First-principles data

Within WC, tetragonal CaIPSr (P4/mmm) is found to have an elastic constant C33 of 130.4 GPa and an elastic constant C44 of 15.97 GPa.
hexagonal HfSiTi (P6_3/mmc) (under biaxial strain of +2.4% in the (0001) plane) was studied in PBE (remark: without LO-TO splitting), where its top optical phonon equals 311 cm-1.
Within PBEsol, rhombohedral IrNiSi2V2 (R3m) is found to have a density of states within about 0.2 eV of the Fermi level of 0.769 states/eV per atom.
MgZnO2 (R3m) (+1.2% uniaxial strain along [11-20]) was studied in PBE (remark: without LO-TO splitting), where its top optical phonon equals 526 cm-1.
Within SevenNet-0 (machine-learned potential), alpha-HGaO2 (Pnma) is found to have a bulk modulus of 139 GPa.
HfTiO4 (Pmn21) (at 20 GPa) was studied in r2SCAN, where its hole mass (harmonic mean over directions) equals 3.384 m_e.
trigonal AsGa3NP (P3m1) (under biaxial strain of +3.6% in the (11-20) plane) was studied in LDA, where its density of states within about 0.2 eV of the Fermi level equals 0.092 states/eV per atom, its energy relative to the unstrained cell equals 24.76 meV/atom and its mean in-plane stress, positive in tension equals 5.793 GPa.
Sn4S3Se5 (Cm) (+1% biaxial strain in the (100) plane) was studied in HSEsol, where its computed band gap equals 1.16 eV.
Ti4S5Se3 (P3m1) (P3m1 order with 25% unlike pairs) was studied in GFN1-xTB (tight binding) (remark: doubtful: it relaxed to a cell whose proportions differ from the given one's by over 8%), where its computed band gap equals 0.00 eV.
Within SevenNet-l3i5 (machine-learned potential), rhombohedral ReSTe (R3m) (remark: doubtful: it includes the strain energy of another functional's geometry) is found to have an energy of formation of -0.02 eV/atom.
orthorhombic Cr2F2GeO4 (Pnma) was studied in r2SCAN (remark: not the ground state), where its volume equals 11.0 Å³/atom.
A 2D sheet of BrClGe4P2 (εyy = +6%, other strain components zero, y in-plane and ⊥ shortest lattice vector) was studied in PBEsol (remark: doubtful), where its electron affinity equals 4.36 eV.
orthorhombic ordered Hg1.5Zn1.5Ga (Amm2) was studied in PBEsol, where its computed band gap equals 0.00 eV.
Within PBE, rhombohedral Li2MoO6Sn (R3) is found to have a static permittivity of 39.1.
A 2D sheet of Bi4Sb2Te9 was studied in r2SCAN+D3(BJ) (remark: doubtful), where its electron affinity equals 4.24 eV.
Within vdW-DF-C09, CdCl2-type Cl2Ni (under biaxial strain of -2% in the (0001) plane) (remark: without LO-TO splitting) is found to have a top optical phonon of 275 cm-1.